Simulation summary

* Ru$_7$Ga$_3$ [C2/m]: HSE06 volume 13.6 Å³/atom
* In3Al3P5Sb [P3m1]: MACE-MPA-0 (machine-learned potential) volume 24.7 Å³/atom
* LiGe$_2$ [R$\bar{3}$m]: r2SCAN volume 20.0 Å³/atom
* ordered RuSi$_{0.75}$Ge$_{0.25}$ [R3], +2.4% uniaxial strain parallel to [1$\bar{1}$00]: r2SCAN volume 13.5 Å³/atom